Computed values

1. parallel H-MoTe₂ bilayer switching from AbA BcB to AbA CaC stacking by interlayer sliding, strain: +1% biaxial, stacking order: bottom → top, anions: uppercase: DFT-LDA (remark: not checked against measurements) lattice constant (fixed at the monolayer value under this strain) 3.499 Å, change in the vacuum-to-vacuum electric potential difference, top minus bottom 152.6 mV, switchable out-of-plane polarization P_2D (half the absolute change in dipole per area) 0.676 pC/m, sliding energy barrier 28.21 meV per unit cell, areal sliding energy barrier 2.660 meV/Å², max. interlayer shear stress 676 MPa
2. InGaZnO4 (P2/m), Al on Ga's site next to interstitial O, with its cations ordered, in its lowest form at each charge: r2SCAN meta-GGA (remark: not checked against measurements) relaxation volume in charge state +1 with the Fermi level at the valence band maximum 9.8 Å^3, V_rel (q = +1, EF = CBM) 13.0 Å^3